Within DFT-r2SCAN, Ag16Cd7AuSi8O32 in P1 is found to have a shear modulus of 16 GPa and a Young's modulus of elasticity of 45 GPa.
a CaAu₂Si(021) slab in Cmcm, orthorhombic was studied in DFT-r2SCAN, where its work function Φ equals 3.32 eV.
The (111) surface of SnGe in F-43m was studied in RPBE, where its surface formation energy equals 0.73 J/m².
K2Pb2Ge2O7 in P-3 was studied in DFT-HSE06, where its net magnetization equals 0.00 μ_B/atom.